compound  case  functional  remark  E_ads (negative for stable adsorption) [eV]
HBr adsorbed on F-terminated Si(100)-(2×1) with one F per dimer atom  molecular adsorbate, areal density 0.85 nm⁻²  rev-vdW-DF2//r2SCAN+rVV10  not checked against measurements  -0.17